When a neutral Sb-on-Ge antisite in GaGeSb (P-3m1) (24-atom cell) is calculated with hybrid DFT (HSE06), the DOS near E_F (about ±0.4 eV) is 0.149 states/eV per atom.